r²SCAN on r²SCAN+rVV10 geometries gives an F atom (in F2N; bonded to N; F-N 1.44 Å) of reacted NF3 (split into F2N (on N) and F (on Hf)) on aminated monoclinic HfO2(001), with 3.8 bridging NH2 and 3.8 bridging OH per nm² (coverage 0.95 per nm²) (remark: the surface is metastable, as it has a lower form; other products may be lower; less sure, as electrons probably drifted into a level that the hole pulls down) a Q_Bader of F (final state, incl. core-hole charge) of 0.16 e and a core-hole-induced increase in the adsorbate's Bader electron count (overestimates CT) of 0.41.